DFT results

## Gd2ThC2I (P-3m1)
r2SCAN results
remark: the magnetic order is undecided
magnetic moment per atom: 2.39 μB per atom

## K3W2Co4As6 (Immm)
r2SCAN results
V/N: 20.8 Å^3/atom

## Si: the Si(001) surface with 1 Br, 1 P and 1 Si added, structure b4aabc
Our DFT code (PBEsol) results
energy change from the start: -1.29 eV

## NiRhP (101) (P4/nmm), without spin polarization
r²SCAN+rVV10 results
surface energy: 2.17 J m⁻²

## YRh2Ge2 (001) (I4/mmm)
PET-MAD (on structures that it relaxed, not DFT) results
activation energy for dissociative chemisorption of H2(g) (ML potential energies and geometries): 0.46 eV

## LaRu (Pm-3m), without spin polarization
PBE results
density: 8.82 g/cm³
E_coh per atom: 5.51 eV/atom
DOS(E_F): 0.75 per eV per atom

## ZnO, doped with 10^15.3 cm⁻³ Li, grown at 950 °C with anion share 1 and 10^0 bar of hydrogen, annealed at 950 °C
VASP (PBEsol) results
remark: hydrogen from H2 or its compound with the anion, whichever gives it the lower chemical potential
acceptor level above the valence band maximum: 0.234 eV

## La2Pt2H (111) (Amm2)
r²SCAN+rVV10 results
surface energy: 1.01 J m⁻²